When a top Al atom (originally bonded to 5 F) carrying 1 py (py = pyridine) on AlF3 (amorphous) (1.39 nm² surface cell) is calculated with r²SCAN+rVV10 (remark: one site of one small amorphous model), the Bader atomic charge of Al is 2.63 e, the total ligand charge from Bader analysis is 0.08 e, the outward relaxation of the Al atom is 0.25 Å, the smallest bond length linking the aluminum atom to the surface is 1.82 Å and the number of unbroken bonds between the Al atom and the surface is 4.